Calculated properties

compound  system  method  remark  ΔH_sub(298 K) [kJ/mol]
sublimation Fe2(C4H14NSi2)4(s) → Fe2(C4H14NSi2)4(g) (C4H14NSi2 has SMILES C[SiH](C)[N-][SiH](C)C)  P-1 molecular crystal with 1 formula unit in the primitive unit cell  rev-vdW-DF2  this method missed its lab check on differences between like compounds; the crystal's bond lengths may be wrong, to judge by measurements; this functional's sublimation energies depend on the pseudopotentials  163.8